1. Ge₇Si (space group Pmm2, orthorhombic), +3% biaxial epitaxial strain on (100), i.e. {110} referred to the cubic parent cell: DFT (PBEsol) unit cell dimension a 3.944 Å, unit cell dimension b 8.237 Å, c-axis length 5.813 Å
2. Cu₂Pt (space group P2₁/m, monoclinic): DFT-LDA density of states within about 0.2 eV of the Fermi energy 0.452 states/eV per atom
3. Al₂NP(11-20) surface (space group P3m1, trigonal), 6.9 Å slab: HSE06 hybrid DFT calculated band gap 2.42 eV
4. Os₄Al₁₃ (space group P-1, triclinic), Sn_Al defect (site 7 of 7), 1 out of 26: DFT (PBE) density of states within about 0.4 eV of the Fermi energy 0.230 states/eV per atom
5. HfSeTe (space group P3m1, trigonal), 2D slab, 3L: PBE+D3(BJ) cleavage energy Ecl 0.48 J m⁻²
6. SnSi3O8 (space group C2/m): DFT (PBE) unit cell dimension a 8.652 Å, unit cell dimension b 5.700 Å, c-axis length 4.392 Å, mass per unit volume 5.076 g/cm3, mean nearest-neighbour distance 1.815 Å, conventional unit cell angle β 91.71 °
7. Cu₄SeSO₁₀ (space group Cm, monoclinic): revPBE+D3(BJ) net spin moment 0.00 μB/atom
8. Ti₄GeSi₇ (space group C2, monoclinic), Al_Si defect (site 4 of 5), 14.3% Al substitution: DFT (PBEsol) unit cell dimension a 4.817 Å, unit cell dimension b 8.258 Å, c-axis length 8.620 Å, mean dopant–neighbour distance over the 10 closest atoms 2.696 Å, relative change in volume per atom 2.148 %